Calculated properties

hydroxylated monoclinic HfO2(001), with 7.6 bridging OH per nm², C atom (bonded to H, 2 C and Hf) of intact adsorbed HfCp(NMe2)3, coverage 0.95 per nm²; r2SCAN+rVV10 (remark: partly dissociated, with a bond stretched by over 18%; at best metastable, as a reacted form is lower); interatomic distance between bonded C and H atoms 1.08 Å; shortest C–C bond length 1.41 Å; upper end of the C–C bond-length range 1.44 Å; interatomic distance between bonded C and Hf atoms 2.55 Å; height z (z = 0 at the top heavy atom of the adsorbate-free surface) 1.7 Å
thermal ALD of NiAl on Al/Ni-terminated NiAl(110) from Ni(tmeda)Cl2, then Al(N(CH3)2)3, then H2, doses: 10 Pa for 2 s then 100 Pa for 10 s then 100 Pa for 10 s, with 5 s purges, tmeda: tetramethylethylenediamine; a mean-field microkinetic model on RPBE//rev-vdW-DF2 (worse than guessing on published processes) (remark: this model missed its lab check; the model has no sink for the precursor's carbon, so any that stays limits growth; the precursor may be bound too weakly, as this method favours another spin; no growth of NiAl, with solid C favoured; that may be false, as this functional puts deposition too far uphill); net per-cycle Al growth at 200 °C 0.00 atoms/nm²; net per-cycle Ni growth at 200 °C 0.00 atoms/nm²
amorphous gallium-zinc oxide (5:1 Ga:Zn), O atom (bonded to 2 Ga and 2 Zn at 1.84 to 2.22 Å), quenched sample no. 3, free of defects; r²SCAN (remark: such values missed their lab check; a learned potential made the glass; the sign means little, as η is near 1); ¹⁷O C_Q 3.70 MHz; quadrupolar asymmetry parameter η_Q 0.93
AlH2 on η2-CuAl(001), Al/Cu termination, axes chosen so that b < c < a; rev-vdW-DF2 (remark: this method missed its lab check); formation energy relative to Al(s) and H2(g) -0.49 eV
near-interface O vacancy in Al2SiO5/GaN(0001), 2.4 Å into the amorphous Al2SiO5 from interface 1, the Ga face, (0001), of GaN against Al2SiO5, total charge 0, reaction: Si-Si + H2 → Si-H + H-Si; RPBE + transition-state theory with a kT/h prefactor (remark: one path at one site in one model; the reactants have a lower arrangement; not checked against measurements); log10 k_f (k_f in s⁻¹, ZPE-corrected) at 125 °C 7.4; log10 k_f (k_f in s⁻¹, ZPE-corrected) at 400 °C 9.9
w-AlN, yttrium-silicon pair (Y_Al–Si_Al), charge 0, spin 1/2, about C1 symmetry, nucleus: Al with 4 N at 1.88 to 1.90 Å, 3.12 Å from the atom with the most spin; PBEsol on HSE06 geometries; ²⁷Al quadrupolar coupling constant -2.39 MHz; Voronoi spin population of the atom 0.019 electrons
cubic Y2O3 in Ia-3, Ge on Y's site next to a vacancy of O, in its lowest form at each charge; r²SCAN (remark: not checked against measurements); relaxation volume of the defect with charge -1, electron chemical potential at the VBM 2.2 Å³; trace of the relaxation volume tensor for q = -1, E_F at the CBM -2.1 Å³; lower bound over defect orientations of the formation energy change per unit tensile biaxial strain in the (001) plane, charge -1, Fermi level at VBM -34 meV/%; upper bound over defect orientations of the formation energy change per unit tensile biaxial strain in the (001) plane, charge -1, Fermi level at VBM -13 meV/%; dE_f/dε for uniaxial stress ∥ [110] (ε > 0 in tension, q = -1, E_F = E_VBM, min. over orientations) -54 meV/%; maximum strain derivative of the defect formation energy over orientations, uniaxial tension along [110], charge state -1, Fermi level at the VBM 43 meV/%
amorphous mixed oxide of indium, gallium and zinc in the atomic proportions 2:3:1, O atom (bonded to 1 In and 2 Ga; 3.38 Å from the defect) at interstitial H (charge -1; as a hydroxyl; nearest metals Ga at 2.3 Å, In at 2.7 Å, In at 2.8 Å, In at 3.1 Å and Ga at 3.2 Å); LAK on r2SCAN geometries (remark: such values missed their lab check; a learned potential made the glass; it may ionize in a larger cell; metals trap two of the electrons, and in HSE06 such forms are almost never as stable as charge +1); ¹⁷O C_Q 3.76 MHz